| formula | space group | case | method | theoretical energy gap [eV] |
|---|---|---|---|---|
| NaLa2TaS3O3 | Pc, No. 7 | - | DFT-HSE06 | 3.21 |
| Na2SrSbH | P4/mmm | on the lattice of Na2CaSbH | MN12-SX | 0.89 |